At the r2SCAN level, Ga5 Pd1 Sc3 [P-62m] shows a formation energy from the elements of -0.81 eV per atom. At the MACE-MPA-0 (machine-learned potential) level, As2 Bi4 Se3 Te1 [Cm] shows a bulk modulus of 24 GPa. According to MACE-MPA-0 (machine-learned potential), As1 Mg1 P1 Si1 [I212121] has a VRH shear modulus G of 26.95 GPa, a Young's modulus (Voigt–Reuss–Hill average) of 72.29 GPa, a Poisson's ratio (Voigt–Reuss–Hill average) of 0.341, a longitudinal acoustic velocity (polycrystalline average) of 6.187 km/s, a vt (polycrystal) of 3.037 km/s and a Debye temperature derived from elastic moduli of 359.7 K. At the r2SCAN level, Au1 La2 Li1 O2 Te2 [P-4m2] shows an average volume per atom of 21.8 Å³ per atom.